Computed values

Formula  Space group  Case  Functional  Remark  Result
Sc3OsC4  Immm  r2SCAN structure, axes a < b < c  GGA-PBEsol  -  ρ₀λ product along a (constant mean free path approximation) 26.4 ×10⁻¹⁶ Ω m²; ρ₀λ product along b (constant mean free path approximation) 8.71 ×10⁻¹⁶ Ω m²; ρλ along the c axis at constant λ 44.2 ×10⁻¹⁶ Ω m²; ρ×λ figure of merit (constant mean free path, from the isotropic average of the conductivity tensor) 17.1 ×10⁻¹⁶ Ω m²
clean Ru(0001) surface  -  reaction HfCp(NMe2)3 → C11H22HfN3* + H* (by C-H scission; HfCp(NMe2)3 = (cyclopentadienyl)tris(dimethylamido)hafnium) at a full inhibitor layer of hexafluoroacetylacetone (enol) (bound by Hhfac → C5HO2F6* + ½ H2; 2.5 per nm²), less one molecule per cell,, slab cell with a surface area of 1.57 nm²  r²SCAN+rVV10  not checked against measurements  transition-state energy referenced to the reactants at infinite separation -1.57 eV; transition-state energy relative to the adsorbed state 0.98 eV; change in transition-state energy due to the inhibitor (inhibited − uninhibited, most favorable site on each) 1.49 eV
gaseous Nb(OH)2⁻  -  triplet, anion of: dihydroxoniobium  ωB97X-D3(BJ)  -  E_ZPE 0.655 eV; ω_min (harmonic) 19 cm⁻¹; ω_max (harmonic) 4059 cm⁻¹
Lu3Ir2Ge3 (lutetium iridium germanide)  Cmcm  r2SCAN-relaxed structure, a < b < c  GGA-PBEsol  -  ρ₀λ product along a (constant mean free path approximation) 16.7 ×10⁻¹⁶ Ω m²; ρ₀λ product along b (constant mean free path approximation) 32.7 ×10⁻¹⁶ Ω m²; ρλ along the c axis at constant λ 29.0 ×10⁻¹⁶ Ω m²; ρ×λ figure of merit (constant mean free path, from the isotropic average of the conductivity tensor) 24.0 ×10⁻¹⁶ Ω m²
SiF3I(ads) → SiF3(ads) + I(ads) on Si-terminated NiSi2(111)  -  -  harmonic transition-state theory on optB88-vdW//rev-vdW-DF2  the same calculation in rev-vdW-DF2 missed its lab check on barriers  log10 k_fwd (s⁻¹) at 200 °C 8.7; log10 k_fwd (s⁻¹) at 300 °C 9.3; log10 k_fwd (s⁻¹) at 400 °C 9.7; log10 of the reverse rate coefficient in s⁻¹ per surface site at 300 °C, for unit coverages of the reacting species 0.1; log₁₀ of the surface reaction probability per collision from the gas phase at 300 °C -3.5
RhH(PF3)4* dissociation into RhH(PF3)3* and PF3* on Rh(111)  -  -  harmonic transition-state theory on RPBE//rev-vdW-DF2  no saddle was found on the path  log10 of the reverse rate coefficient in s⁻¹ per surface site at 300 °C, for unit coverages of the reacting species -14.9; log₁₀ of the surface reaction probability per collision from the gas phase at 300 °C -19.4
gaseous MoOCl(OiPr)  -  name: chloro(isopropoxo)oxomolybdenum  ωB97M-V//ωB97X-D3(BJ)  -  change in cation energy upon geometry optimization from the neutral structure -0.48 eV; energy change of the anion on relaxation from the neutral geometry -0.15 eV
amorphous 3:1:1 indium-gallium-zinc oxide  -  O atom (bonded to 2 In and 1 Ga; 2.88 Å from the defect) at an O vacancy holding two H (charge +2; as one H on metal and a hydroxyl; the missing O was bonded to 2 In and 2 Zn; nearest metals In at 2.0 Å, Zn at 2.2 Å, In at 2.4 Å, Zn at 2.7 Å and Zn at 3.1 Å)  HSE06 on r²SCAN geometries  such values missed their lab check; a learned potential made the glass  ¹⁷O quadrupolar coupling constant C_Q 4.55 MHz